First-principles data

r2SCAN+rVV10 gives a slab model of the tetragonal Hf$_{0.5}$Zr$_{0.5}$O$_{2}$ (001) surface (P42/nmc, free-standing, 2 cation layers) (indexed with a = 3.6 Å, b = 3.6 Å, c = 5.2 Å, alternating Hf/Zr planes, unpassivated, symmetry imposed) (remark: this method missed its lab check; keeps its phase only while its symmetry is held) a surface relaxation of the metal-layer spacing d_1,2 compared with the bulk crystal (first layer outermost, mean of both surfaces) of 3.5 %.
r²SCAN predicts that an O atom (bonded to 3 Al at 1.76 to 1.80 Å; bonded to the added Al; 2.0 Å into the amorphous Al2O3 from the electrode's outer plane) at Al on Ta's site (0.3 Å outside the electrode's outer plane) in a stack of TaN(001)/a-Al$_{2}$O$_{3}$/TaN(001) stack with 4.8 extra O atoms per nm² (remark: one small model of the interface; the stack has a lower, rebuilt form) has a q$_{Bader}$(O) in the ground state of -1.75 e and an electron gain Δn at the core-hole site (bands within ~1 eV of E$_{F}$) of 0.00.
optB88-vdW//rev-vdW-DF2 gives the reaction Rh(Me-amd)(CO)* → Rh(CO)* + Me-amd* on Rh(111) (Me-amd: N,N'-dimethylacetamidinate) (remark: the same calculation in rev-vdW-DF2 missed its lab check) a forward barrier E$_{a}$,fwd, referenced to the adsorbed reactant of 0.58 eV.
r²SCAN predicts that a free-standing 1.78 nm thick (111) film of Ir (Fm-3m) (8 atomic layers, 300 K, current along [10-1]) (remark: not checked against measurements) has a ballistic conductance per unit width for a Fermi level shift of -0.2 eV of 42.1 G₀/nm, a ballistic conductance per unit width for a Fermi level shift of -0.1 eV of 41.1 G₀/nm, a ballistic conductance per unit width for a Fermi level shift of +0.1 eV of 39.0 G₀/nm and a ballistic conductance per unit width for a Fermi level shift of +0.2 eV of 38.0 G₀/nm.